Calculated properties

* TiSi2 (titanium disilicide) (P6222, No. 180), C40 structure, uniaxial tension along [0001], all other stress components relaxed: r2SCAN distance between the Si-Si neighbours that the load stretches most (at 0% tensile strain) 2.552 Å, distance between the Si-Si neighbours that the load stretches most (at 1% tensile strain) 2.570 Å, distance between the Si-Si neighbours that the load stretches most (at 2.5% tensile strain) 2.598 Å, distance between the Si-Si neighbours that the load stretches most (at 5% tensile strain) 2.645 Å, distance between the Si-Si neighbours that the load stretches most (at 7.5% tensile strain) 2.692 Å, distance between the Si-Si neighbours that the load stretches most (at 10% tensile strain) 2.739 Å
* the reaction cyclo[C(CF3)CHC(CF3)OSiHO]* → cyclo[C(CF3)CHC(CF3)OSiO]* + H* on Ir(111): r2SCAN+rVV10//rev-vdW-DF2 (remark: not checked against measurements) reaction energy (each species adsorbed separately) 0.21 eV
* initially bare Al(110), then modified (added F: 26.7 per nm²), recoil ejection of F from the surface, kick along the outward normal to the F atom, which has 2 F-Al bonds to the surface and is outermost, 0.90 nm² cell at 0 K, one trajectory after a recoil of 9.202 eV: r2SCAN molecular dynamics kinetic energy of the F along the normal (at 5.72 fs) 7.79 eV, kinetic energy of the F along the normal (at 12.21 fs) 5.56 eV, kinetic energy of the F along the normal (at 18.61 fs) 4.02 eV, kinetic energy of the F along the normal (at 27.78 fs) 2.75 eV, kinetic energy of the F along the normal (at 38.74 fs) 2.01 eV, kinetic energy of the F along the normal (at 49.13 fs) 1.66 eV
* a-SiO2 terminated by OH at an areal density of 4.1 nm⁻², band of the umbrella of CH3 bonded to C (mixed with the wag of CH2 bonded to C and N; 2 modes per cell) at the reacting site after the step O-H* + SiMe3(NEt2) → O-SiMe2(NEt2)* + CH4, lateral cell size 1.5 nm²: r2SCAN+rVV10 (remark: not checked against measurements; one small patch, and a learned potential made the glass; the product may have lower forms) infrared intensity (per cell, field normal to the surface) 7.4 km/mol
* monoclinic zirconium oxide, germanium–germanium defect pair (GeZr–GeZr), charge +1, spin 1/2, about Ci symmetry, nucleus: Zr with 7 O at 2.03 to 2.44 Å, 3.92 Å from the atom with the most spin, mean of 2 alike: HSE06 (remark: the isotropic part lacks core polarization) axial ⁹¹Zr hyperfine coupling b (A∥ = a + 2b) -0.30 MHz
* Al-terminated γ-TiAl(110) with one Ti atom replaced by Ir at a depth of 1.3 Å, indexed on the four-atom unit cell: r2SCAN+rVV10 on rescaled rev-vdW-DF2 geometries (remark: the same calculation in rev-vdW-DF2 missed its lab check on pure metals; the slab may have a lower magnetic state) substitution energy (Ir taken from solid Ir, Ti returned to solid Ti) -1.09 eV, segregation energy (from the like site 4.2 Å deep, negative if this site is favored) -0.56 eV
* Ta(CH3O)2(NH2) on N-terminated ε-TaN(10-11): optB88-vdW//rev-vdW-DF2 (remark: the same calculation in rev-vdW-DF2 missed its lab check) formation energy (against Ta(s), CH4(g), H2O(g), NH3(g) and H2(g)) -2.98 eV
* amorphous InGaZnO4 of low density (5.24 g/cm³), O atom (of a hydroxyl; neighbours Zn at 2.00 Å (which has 3 O), In at 2.14 Å (5 O); H at 0.963 Å; 0.96 Å from the defect) at interstitial H (charge -1; as a hydroxyl; nearest metals Zn at 2.6 Å, In at 2.7 Å, Ga at 3.4 Å, Ga at 3.5 Å and Zn at 3.6 Å): HSE06 ΔSCF on r2SCAN geometries (remark: a learned potential made the glass; metals trap two of the electrons, and in HSE06 such forms are almost never as stable as charge +1; includes a lasting rearrangement of the glass; without the cell's charged background, about 0.2 eV higher per unit of positive charge) core-level O 1s binding-energy shift (relative to its element's mean in the defect-free film) 1.37 eV
* wurtzite ZnO (P63mc), Sn on Zn's site next to a vacancy of Zn, in its lowest form at each charge: HSE06 (remark: it may have changed its form; not checked against measurements) change in formation energy at a hydrostatic volume change of -1.5% (charge 0) 54 meV
* I loss from adsorbed AlI3 to give AlI2* and I* on the Al/Co termination of CoAl(110) after preadsorption of 3.3 PF3/nm², simulation cell of 0.91 nm² in the surface plane: harmonic transition-state theory on RPBE//rev-vdW-DF2 (remark: an adsorbed state may be short-lived; the layer rearranges into a higher form than its reference, and a lower one may exist; may be too fast, as any rise to the separated fragments isn't counted) log10 of the forward rate constant in s⁻¹ (200 °C) 6.1, log10 of the forward rate constant in s⁻¹ (300 °C) 7.2, log10 of the forward rate constant in s⁻¹ (400 °C) 7.9
* amorphous In-Ga-Zn oxide (In:Ga:Zn = 1:4:1), Ga atom (bonded to 4 O; 2.56 Å from the defect) at interstitial H (charge -1; as H on metal; nearest metals In at 1.7 Å, Ga at 2.6 Å, In at 2.7 Å, Ga at 2.8 Å and Zn at 2.8 Å): r2SCAN (remark: not checked against measurements; a learned potential made the glass; usually not the lowest form at this charge; without the cell's charged background, about 0.2 eV higher per unit of positive charge; with the core hole its sign may differ) initial-state Ga 1s binding-energy shift (relative to its element's mean in the defect-free film) 0.00 eV, initial-state Ga 1s binding-energy shift (relative to the same atom without the defect) -0.12 eV
* P on the Si site near the interface of SiO2 on Si3N4, 0.9 Å from interface 2 in a-SiO2, coordinated by 1 N and 3 O: TASK (remark: one site in one model; shallow levels aren't counted) stable charge with the Fermi level at the VBM of amorphous Si3N4 1 e, stable charge with the Fermi level at the CBM of amorphous Si3N4 -1 e
* clean GaAs (111)B substrate with the (2×2) surface structure, reaction Si2H6(g) → SiH3* + SiH3* (dissociative adsorption) at two atoms of one trimer (bare As and bare As), 1.66 nm² slab cell: r2SCAN+rVV10 Si-As distance at the transition state (a bond that the reaction forms, shorter of two) 2.41 Å, Si-As distance at the transition state (a bond that the reaction forms, longer of two) 2.82 Å, Si-Si distance at the transition state (a bond that the reaction breaks) 2.95 Å, lower bound on the transition state's imaginary frequency 134 cm-1
* non-crystalline In–Ga–Zn oxide with [In]:[Ga]:[Zn] = 4:1:1, O atom (neighbours Zn at 1.91 Å (which has 4 O), In at 2.07 Å (5 O), In at 2.15 Å (4 O); 3.46 Å from the defect) at an O vacancy (charge 0; the missing O was bonded to 3 In and 1 Zn; nearest metals In at 1.9 Å, In at 2.2 Å, Zn at 2.5 Å, In at 2.6 Å and Ga at 3.2 Å): HSE06 ΔSCF on r2SCAN geometries (remark: not checked against measurements; a learned potential made the glass) core-level O 1s binding-energy shift (relative to its element's mean in the defect-free film) -0.78 eV
* gas-phase CH3OH oxidative addition at (acac)Rh(COD) forming (acac)RhH(CH3O)(COD), acac: acetylacetonate, cod: 1,5-cyclooctadiene: transition-state theory with Eckart tunneling on PW6B95-D3(BJ)//ωB97X-D3(BJ) (remark: the same calculation in ωB97M-V missed its lab check on rates; may be far slower at low pressure) log10 of the rate constant in cm³ molecule⁻¹ s⁻¹ (100 °C, high-pressure limit) -38.2, log10 of the rate constant in cm³ molecule⁻¹ s⁻¹ (200 °C, high-pressure limit) -33.3, log10 of the rate constant in cm³ molecule⁻¹ s⁻¹ (300 °C, high-pressure limit) -30.1, log10 of the rate constant in cm³ molecule⁻¹ s⁻¹ (400 °C, high-pressure limit) -27.8
* OH-terminated α-Al2O3(0001) with terminal and bridging OH densities of 5.1 and 5.1 nm⁻², respectively, N atom (in C9H24HfN3; bonded to 2 C and Hf; one of 3 alike) of the adsorbed product of the step O-H* + Hf(NEtMe)4 → O-Hf(NEtMe)3* + HNEtMe, areal coverage of 0.73 per square nanometer: r2SCAN ΔSCF on r2SCAN+rVV10 geometries (remark: not checked against measurements; the product may have lower forms) core-level N 1s binding-energy shift (relative to N bonded to 2 C and Hf in gaseous Hf(NEtMe)4) -0.31 eV, initial-state part of the N 1s shift (relative to N bonded to 2 C and Hf in gaseous Hf(NEtMe)4) 0.23 eV, final-state (screening) part of the N 1s shift (relative to N bonded to 2 C and Hf in gaseous Hf(NEtMe)4) -0.54 eV
* a-In-Zn-O (cation ratio In:Zn = 5:1), H on metal at interstitial H (charge -1): HSE06 on r2SCAN geometries (remark: such values missed their lab check, which had only other elements; a learned potential made the glass; some sites aren't minima in HSE06; some sites include a lasting rearrangement of the glass; most sites probably have a lower form) size of the quadrupole coupling C_Q of ²H (mean over 30 sites) 0.054 MHz, size of the quadrupole coupling C_Q of ²H (lowest of 30 sites) 0.027 MHz, size of the quadrupole coupling C_Q of ²H (highest of 30 sites) 0.101 MHz, scatter (1σ) of the size of the quadrupole coupling C_Q of ²H (over 30 sites) 0.017 MHz, size of the quadrupole coupling C_Q of ²H (mean over the 17 sites where it's bonded to 2 In) 0.057 MHz, size of the quadrupole coupling C_Q of ²H (mean over the 5 sites where it's bonded to 3 In) 0.049 MHz
* thermal ALD of CuAl2 on Al/Cu-terminated θ-CuAl2(101) from [CuCl]3, then Al(CH3CH(CH2)CH3)3, doses: 10 Pa for 2 s then 100 Pa for 10 s, with 5 s purges: a mean-field microkinetic model on optB88-vdW//rev-vdW-DF2 (worse than guessing on published processes) (remark: this model missed its lab check; growth may be false or begin too cold, as the functionals may put it too far downhill; growth from the precursor alone may be false; saturation is unsure, as dense layers rebuild the surface; self-limited growth, off the film's composition) net Al growth per cycle (100 °C) 2.0 atoms/nm², net Cu growth per cycle (100 °C) 15 atoms/nm²
* gas-phase reaction Ru(C2H5)Cp(CO)2 + Si(OH)(OSiH3)3 → Ru(OSi(OSiH3)3)Cp(CO)2 + C2H6, second reactant: a molecular model of a lone silanol; surface modeled: silica: transition-state theory with Eckart tunneling on PBE0-D3(BJ)//ωB97X-D3(BJ) (remark: not checked against measurements; a lower saddle may exist) log10 of the rate constant in cm³ molecule⁻¹ s⁻¹ (100 °C, high-pressure limit) -35.3, log10 of the rate constant in cm³ molecule⁻¹ s⁻¹ (200 °C, high-pressure limit) -31.4, log10 of the rate constant in cm³ molecule⁻¹ s⁻¹ (300 °C, high-pressure limit) -28.9, log10 of the rate constant in cm³ molecule⁻¹ s⁻¹ (400 °C, high-pressure limit) -27.2
* VN (Fm-3m), cleavage on the (110) plane, cut between atomic planes 1.45 Å apart, with V and N outermost on both sides: PBEsol on rescaled r2SCAN geometries (remark: not checked against measurements; a lower magnetic state may have been missed; may be of another magnetic state; in r2SCAN the structure is unstable, or nearly so, even before it's strained) rigid work of separation (both faces together, unrelaxed) 5.84 J/m²
* R3m-phase InGaZnO4 doped on the Zn site at V/(V + Zn) = 11.1 at.% (1.4×10²¹ V atoms/cm³), Ga and Zn on separate crystal planes, periodically arranged neutral dopants, cell fixed to the undoped r2SCAN one, spin-orbit interaction omitted: HSE06 on r2SCAN geometries (remark: not checked against measurements; unreliable, as the coarse k-mesh may polarize the carriers falsely) spin splitting of the valence band edge (minority minus majority) 0.007 eV, spin splitting of the conduction band edge (minority minus majority) 0.011 eV
* aqueous-phase TS2 for Si-O bond dissociation of the organosilicate low-k dielectric cluster Si(CH3)(OH)2-OSi(OH)3 by H2PO4⁻, 3 further explicit waters, etchant at 1 mol/L, associative path; at this point: Si-O breaks and H transfer: B3LYP-D4/C-PCM Si-O distance (bond to the leaving group) 2.001 Å, magnitude of the imaginary frequency 683 cm-1
* Si vacancy near the 4H-SiC/nitrided SiO2 interface, polar faces, 3.2 Å into the 4H-SiC from interface 1, the Si face, (0001), of 4H-SiC against nitrided SiO2, at a site bonded to 4 C: HSE06 (remark: one site in one model; the defect moves or rebonds away from this site; its rebonding leaves an atom further out short of a bond) net spin moment (charge state +2) 0.00 μB, shortest distance across the vacancy, C-C (charge state +2) 1.51 Å
* the transition state of the gas-phase protolysis MoBr4 + HCOOH → Mo(HCOO)Br3 + HBr, triplet path: ωB97X-D3(BJ) Mo-Br distance (breaking bond) 2.78 Å, Mo-Br Mayer bond order (breaking bond) 0.41, H-O distance (breaking bond) 2.43 Å, H-O Mayer bond order (breaking bond) 0.00, Mo-O distance (forming bond) 1.97 Å, Mo-O Mayer bond order (forming bond) 0.86